First-principles data

Crystal & Space group & Method & Result \\
\hline
orthorhombic scandium iridium germanide ScIrGe & Pnma, orthorhombic & r2SCAN, from the Fermi surface & average Drude plasma frequency 1.82 eV \\
tetragonal intermetallic La4Al & I4/m, tetragonal & r²SCAN & theoretical band-gap energy 0.00 eV \\
rhombohedral Tl4BSe3Cl & R3m, rhombohedral & r²SCAN & ε_elec from r2SCAN 6.66 \\
tetragonal HgCdSi2As4 & I-4, tetragonal & r²SCAN & electron band mass 0.06 m0 \\
cubic barium yttrium gold oxide Ba2YAuO6 & Fm-3m, cubic & r2SCAN, averaged at 300 K & average effective mass of holes 4.69 m0 \\
tetragonal LiBaAuSbAs & P4/nmm, tetragonal & r²SCAN & mass density 7.26 g cm⁻³; ΔE vs. competing phases 42 meV per atom; E_coh 3.33 eV/atom; D(E_F) 0.22 per eV per atom \\
rhombohedral cerium hafnium nitride CeHf3N4 & R-3m, rhombohedral & GGA-PBEsol & phonon-limited TCR at 300 K 0.43 % per K \\
monoclinic ordered GeAs0.75P1.25 & Cm, monoclinic & r²SCAN & minimum directional electron effective mass 0.38 m0; maximum directional electron effective mass 1.31 m0; DOS effective mass of electrons m_de 3.62 m0; CB to CB+1 separation ΔE at the CBM k-point 0.41 eV; minimum CB to CB+1 separation ΔE_min around the CBM 0.06 eV; hole effective mass in the lightest direction 0.58 m0 \\
YInS2 & P-3m1 & optB86b-vdW & volume 25.6 A^3/atom \\
InGaS3 & Ama2 & r2SCAN+rVV10 & average in-plane m_e* 0.34 m0 \\
orthorhombic Te2SeO7 & Pmn21, orthorhombic & HSE06 & theoretical smallest direct band-gap energy E_g,dir 4.71 eV \\
CaFeAgAs2 & P21/c & HSE06 & heat of formation -0.58 eV/atom \\